{"formula": "monoclinic hafnium oxide", "sg": "#14", "case": "Co interstitial defect (Coᵢ), charge +1, spin 1, about Ci symmetry, nucleus: O with 4 Hf at 2.16 to 2.26 Å, 3.1 Å from the atom with the most spin, mean of 2 alike", "xc": "PBEsol on HSE06 geometries", "isotropic hyperfine parameter a for ¹⁷O [MHz]": 0.63, "¹⁷O dipolar hyperfine coupling T (A∥ = a_iso + 2T) [MHz]": -0.29, "e²qQ/h for ¹⁷O [MHz]": -0.50, "∫(ρ↑ − ρ↓) dV over the atom's Voronoi cell [electrons]": -0.003}
{"formula": "alpha-quartz silica", "case": "Fe-for-Si substitution (Fe_{Si}), charge -1, spin 5/2, about C2 symmetry, nucleus: O with 1 Si at 1.58 Å and 1 Fe at 1.83 Å, 1.83 Å from the atom with the most spin, mean of 2 alike", "xc": "DD-PBE0 on HSE06 geometries", "isotropic hyperfine parameter a for ¹⁷O [MHz]": -14.8, "¹⁷O dipolar hyperfine coupling T (A∥ = a_iso + 2T) [MHz]": -1.75, "e²qQ/h for ¹⁷O [MHz]": -3.31, "∫(ρ↑ − ρ↓) dV over the atom's Voronoi cell [electrons]": 0.139}
{"formula": "sapphire (alumina)", "case": "In-for-Al substitution (In_{Al}), charge -1, spin 1/2, about C3 symmetry, nucleus: O with 4 Al at 1.85 to 1.99 Å, 3.15 Å from the atom with the most spin, mean of 3 alike", "xc": "HSE06", "remark": "this charge is never the stable one", "isotropic hyperfine parameter a for ¹⁷O [MHz]": -8.34, "¹⁷O dipolar hyperfine coupling T (A∥ = a_iso + 2T) [MHz]": -0.52, "e²qQ/h for ¹⁷O [MHz]": 2.33, "quadrupole asymmetry parameter": 0.39, "∫(ρ↑ − ρ↓) dV over the atom's Voronoi cell [electrons]": 0.006, "s contribution to the site's PAW-sphere spin magnetisation [electrons]": 0.001}
{"formula": "ordered Hf₀.₅Zr₀.₅O₂", "sg": "#7", "case": "interstitial O (Oᵢ), polar orthorhombic phase, Hf and Zr in alternate (001) planes, charge -1, spin 1/2, about C1 symmetry, nucleus: O with 1 O at 2.00 Å, 2 Zr at 2.07 to 2.09 Å and 1 Hf at 2.33 Å, part of the defect, 2.0 Å from the atom with the most spin", "xc": "HSE06", "remark": "this charge is never the stable one", "isotropic hyperfine parameter a for ¹⁷O [MHz]": -85.0, "¹⁷O dipolar hyperfine coupling T (A∥ = a_iso + 2T) [MHz]": -62.1, "e²qQ/h for ¹⁷O [MHz]": -6.30, "quadrupole asymmetry parameter": 0.49, "∫(ρ↑ − ρ↓) dV over the atom's Voronoi cell [electrons]": 0.379, "s contribution to the site's PAW-sphere spin magnetisation [electrons]": 0.013}